Computed values

Formula; Case; Method; Remark; Spin-orbit correction to the Fermi energy measured from the conduction band minimum of the undoped host with rigid bands at the same electron density [eV]
antimony-doped anatase TiO2 (I41/amd), 6.25% Ti-site substitution, 1.8×10²¹ cm⁻³; periodic array of neutral dopants, at the undoped r2SCAN lattice; r²SCAN; not checked against measurements; 0.000